First-principles data

- WMo2Se6 in P-6m2: HSEsol calculated minimum direct band gap 1.695 eV
- VCu7Ge2 in I4/mmm: PBEsol+DMFT calculated bandgap 0.00 eV
- SrSbS4 in P-1: evGW0@r2SCAN calculated minimum direct band gap 2.072 eV
- La2BiTe in Cmme, +0.75% biaxial strain parallel to (001): GGA-PBEsol electronic density of states near the Fermi level (within about 0.4 eV) 0.531 states/eV per atom, strain energy per atom 1.181 meV atom⁻¹, average of the two in-plane principal stresses (tension taken as positive) 0.734 GPa
- TaNbCN in R-3m, +3.6% axial strain along [0001] at fixed cross-section: GGA-PBEsol electronic density of states near the Fermi level (within about 0.2 eV) 0.298 states/eV per atom, strain energy per atom 21.07 meV atom⁻¹, uniaxial stress σ (positive in tension) 17.17 GPa
- LaY2RhPd2Al3 in Amm2: r²SCAN calculated density 6.446 g/cc, mean NN distance 2.750 Å, a 3.947 Å, b 12.56 Å, unit-cell edge length c 7.416 Å, ⟨dNN⟩ (Al site, 12-fold coordination) 3.047 Å
- Hf2ZrVN4 in Pmmm: HSE electronic density of states near the Fermi level (within about 0.2 eV) 0.193 states/eV per atom, spin polarisation of the electronic states near the Fermi level -15.83 %, GH 173.4 GPa, E_VRH 426.1 GPa, maximum local spin moment 2.094 Bohr magnetons, Poisson's ratio (Voigt–Reuss–Hill average) 0.229
- Mo3Pd2 in I4/mmm: rMS-RPBEl volume per atom 15.1 A^3/atom